[r2SCAN with HSE06 band edges] polar orthorhombic ZrO2, gold-for-zirconium substitution (remark: spin-orbit coupling matters here, and is left out; less sure for a partly filled d or f shell; the host's gap may be too narrow): transition level above valence band (-1/-2) = 2.99 eV, transition level below conduction band (-1/-2) = 2.51 eV, transition level above valence band (-2/-3) = 3.36 eV, transition level below conduction band (-2/-3) = 2.14 eV
[DD-r2SCAN] ordered Hf0.5Zr0.5O2 in Pc, monoclinic, complex of an aluminum-for-hafnium substitution and a fluorine-for-oxygen substitution, ordered alloy, lowest-energy configuration for each charge state (remark: not checked against measurements): transition level above valence band (-1/-2) = 5.97 eV, pressure coefficient of the transition level's height above the valence band (-1/-2) = 15 meV/GPa, pressure coefficient of the transition level's depth below the conduction band (-1/-2) = -1 meV/GPa
[HSE06] monoclinic HfO2, nitrogen-for-oxygen substitution, O site with Hf coordination number 3 and average bond distance 2.08 Å, supercell moment 0 μB for charge +1, 1 μB for charge 0 (remark: one charge is never the lowest (negative U)): transition level above valence band (+1/0) = 1.77 eV, transition level below conduction band (+1/0) = 3.95 eV
[HISS] 4H-SiC, interstitial tantalum, μ_tot(q = +3) = 0 μB, μ_tot(q = +2) = 1 μB (remark: this method missed its lab check): transition level above valence band (+3/+2) = 1.39 eV, transition level below conduction band (+3/+2) = 2.29 eV